crystal  case  method  remark  result
H-decorated V_Ga near the interface of Al₀.₂₅Ga₀.₇₅N grown pseudomorphically on GaN(0001)  4.2 Å into the Al0.25Ga0.75N from interface 1, the Ga face, (0001), of GaN against Al0.25Ga0.75N  HSE06  one site in one model; this method missed its lab check  isotropic part of the 14N hyperfine tensor at the atom with the largest spin, charge state -1 33.0 MHz
silicon dangling bond back-bonded to three N atoms with an Br atom added, near the interface of Si₃N₄ on the polar faces of GaN  1.0 Å into the amorphous Si3N4 from interface 2, the N face, (000-1), of GaN against Si3N4  HSE06  one site in one model; the defect moves or rebonds away from this site; this method missed its lab check  isotropic part of the 14N hyperfine tensor at the atom with the largest spin, charge state +1 48.9 MHz
Al vacancy near the interface of Si₃N₄ on the polar faces of Al₀.₂₅Ga₀.₇₅N  1.4 Å into the Al0.25Ga0.75N from interface 2, the N face, (000-1), of Al0.25Ga0.75N against Si3N4, at a site bonded to 4 N  HSE06  one site in one model; this method missed its lab check  isotropic part of the 14N hyperfine tensor at the atom with the largest spin, charge state -1 35.4 MHz
N on O's site near the interface of amorphous HfO2 on amorphous InGaZn4O7  6.5 Å into the amorphous InGaZn4O7 from interface 2, at a site bonded to 1 Ga + 1 In + 2 Zn  HSE06  one site in one model; this method missed its lab check  isotropic part of the 14N hyperfine tensor at the atom with the largest spin, charge state +2 34.2 MHz
N on O's site near the interface of amorphous Al2O3 on amorphous InGaZnO4  2.7 Å into the amorphous InGaZnO4 from interface 2, at a site bonded to 1 Ga + 2 In + 1 Zn  HSE06  one site in one model; this method missed its lab check  isotropic part of the 14N hyperfine tensor at the atom with the largest spin, charge state 0 28.5 MHz
N_O point defect close to the interface of amorphous Al₂O₃ on amorphous InGa₃Zn₂O₈  0.2 Å into the amorphous InGa3Zn2O8 from interface 1, at a site bonded to 1 Al + 1 Ga + 1 Zn  HSE06  one site in one model; this method missed its lab check  isotropic part of the 14N hyperfine tensor at the atom with the largest spin, charge state +3 23.0 MHz
an O vacancy with added N near the interface of amorphous HfO2 on amorphous SiO2 (model 2)  1.0 Å into the amorphous HfO2 from interface 1  HSE06  one site in one model; this method missed its lab check  isotropic part of the 14N hyperfine tensor at the atom with the largest spin, charge state 0 22.9 MHz
a Ga vacancy near the interface of pseudomorphic Al0.5Ga0.5N on GaN(0001)  1.6 Å into the GaN from interface 2, the N face, (000-1), of GaN against Al0.5Ga0.5N, at a site bonded to 4 N  HSE06  one site in one model; this method missed its lab check  isotropic part of the 14N hyperfine tensor at the atom with the largest spin, charge state -2 38.7 MHz
an O vacancy with added N near the interface of amorphous Al2O3 on monolayer MoS2  1.5 Å into the amorphous Al2O3 from interface 1  HSE06+D3(BJ)  one site in one model; the defect moves or rebonds away from this site; its depth differs with its charge; this method missed its lab check  isotropic part of the 14N hyperfine tensor at the atom with the largest spin, charge state +2 25.1 MHz
Ga vacancy near the interface of a HfO₂ layer on a GaN(0001) substrate  3.5 Å into the GaN from interface 1, the Ga face, (0001), of GaN against HfO2, at a site bonded to 4 N  HSE06  one site in one model; the defect moves or rebonds away from this site; this method missed its lab check  isotropic part of the 14N hyperfine tensor at the atom with the largest spin, charge state +2 49.9 MHz
O vacancy plus N close to the interface between amorphous Al₂O₃ and β-phase Ga₂O₃(2̄01)  1.1 Å into the amorphous Al2O3 from interface 1  HSE06  one site in one model; this method missed its lab check  isotropic part of the 14N hyperfine tensor at the atom with the largest spin, charge state +2 31.0 MHz